DFT results

[r²SCAN] interstitial H in non-crystalline Sn-Zn oxide of metal ratio Sn:Zn = 1:2, 154-atom model no. 4 (remark: a learned potential made the glass; the activation energy is too high, to judge by measurements on In-Ga-Zn oxides): migration energy for long-range transport measured from the global-minimum site, charge state +1 = 1.06 eV
[r²SCAN] interstitial H in non-crystalline In-Zn oxide of metal ratio In:Zn = 1:2, 156-atom model no. 3 (remark: a learned potential made the glass; the activation energy is too high, to judge by measurements): migration energy for long-range transport measured from the global-minimum site, charge state +1 = 1.29 eV